compound & symmetry & functional & remark & magnetization M [μB per atom] \\
\hline
Pd$_{3}$Ag$_{5}$Cd$_{8}$ & Pm$\bar{3}$m & DFT (r2SCAN) & - & 0.00 \\
PbMg$_{2}$F$_{6}$ & P$\bar{3}$1m & r²SCAN+rVV10 & - & 0.00 \\
GaSbO$_{4}$ & P2$_{1}$2$_{1}$2 & DFT (r2SCAN) & - & 0.00 \\
ZnGa$_{2}$Se$_{4}$ & C2/m & HSE06+D3 & - & 0.00 \\
Bi$_{2}$ScAlO$_{6}$ & R3 & hybrid DFT (HSE06) & - & 0.00 \\
ordered Ba$_{0.5}$Sr$_{0.5}$Se$_{0.5}$S$_{0.5}$ & R3m & hybrid DFT (HSE06) & - & 0.00 \\
YIrBi & F$\bar{4}$3m & DFT (r2SCAN) & - & 0.00 \\
K$_{4}$PdH$_{4}$Te & I4/mmm & DFT (r2SCAN) & - & 0.00 \\
TbNi2Si6 & Cmcm & DFT (r2SCAN) & 4f moments left out & 0.00 \\
Lu$_{3}$Ni$_{2}$Ir$_{4}$B$_{3}$ & C2 & DFT (r2SCAN) & - & 0.00 \\
KTa(BO3)2 & R-3 & hybrid DFT (HSE06) & - & 0.00 \\
brucite-type Zn(OH)$_{2}$ & - & DFT (r2SCAN) & - & 0.00 \\
HfSeS & P$\bar{3}$m1 & r²SCAN+D4 & - & 0.00 \\
monoclinic ScZn$_2$KTe$_4$ & C2/m & DFT (r2SCAN) & - & 0.00 \\
Ba3Cd2Sb4 & C2/m & r²SCAN+rVV10 & - & 0.00 \\
TaO2Cl & Cmcm & DFT (r2SCAN) & - & 0.00 \\
CaNi$_{2}$B$_{2}$N & I4/mmm & DFT (r2SCAN) & - & 0.00 \\
Mg3In2P4 & P-3m1 & DFT (r2SCAN) & - & 0.00 \\
YFe$_{2}$B$_{2}$ & I4/mmm & DFT (r2SCAN) & the magnetic order is undecided & 0.59 \\
Ti$_{2}$Pd$_{3}$Pt$_{3}$ & R$\bar{3}$m & DFT (r2SCAN) & - & 0.00 \\
SrGeSeS & P2$_{1}$/c & r²SCAN+rVV10 & - & 0.00 \\
KP$_{2}$ & Cmcm & r²SCAN+rVV10 & - & 0.00 \\
TaW2S6 & Cm & optB88-vdW & - & 0.00 \\
ScCuZnGa & F$\bar{4}$3m & DFT (r2SCAN) & - & 0.00 \\